{"compound": "single Ru adatom on one layer of pseudomorphic Zn on Cu(111)", "method": "PBEsol", "remark": "the same calculation in r2SCAN+rVV10 missed its lab check on metal adatoms; the adatom is metastable, as it's lower once it enters or rearranges the surface; functionals disagree on its spin; the added element's arrangement is assumed", "adatom binding energy relative to the free atom (negative = bound) [eV]": -4.874}
{"compound": "W adatom on W(110), 1.5% biaxial compression", "method": "PBEsol", "remark": "the same calculation in r2SCAN+rVV10 missed its lab check on metal adatoms", "adatom binding energy relative to the free atom (negative = bound) [eV]": -7.597}
{"compound": "a single Mo adatom on two layers of pseudomorphic Ag on Mo(110)", "method": "RPBE", "remark": "the same calculation in r2SCAN+rVV10 missed its lab check on metal adatoms; a lower site may have been missed; the added element's arrangement is assumed", "adatom binding energy relative to the free atom (negative = bound) [eV]": -1.727}
{"compound": "single Cu adatom on 3% biaxially tensile-strained Rh(111)", "method": "PBEsol", "remark": "the same calculation in r2SCAN+rVV10 missed its lab check on metal adatoms", "adatom binding energy relative to the free atom (negative = bound) [eV]": -3.467}
{"compound": "single W adatom on one layer of pseudomorphic Rh on Ru(0001)", "method": "PBEsol", "remark": "the same calculation in r2SCAN+rVV10 missed its lab check on metal adatoms; the added element's arrangement is assumed", "adatom binding energy relative to the free atom (negative = bound) [eV]": -7.090}
{"compound": "a single Ge adatom on bare Si(100), with buckled dimers (p(2×2))", "method": "PBEsol", "remark": "not checked against measurements; probably depends on the cell's size", "adatom binding energy relative to the free atom (negative = bound) [eV]": -3.937}
{"compound": "isolated Co adatom on Co(0001) with 0.25 ML of Au substituted into the surface layer", "method": "r2SCAN+rVV10", "remark": "this method missed its lab check on metal adatoms; the added element's arrangement is assumed", "adatom binding energy relative to the free atom (negative = bound) [eV]": -4.206}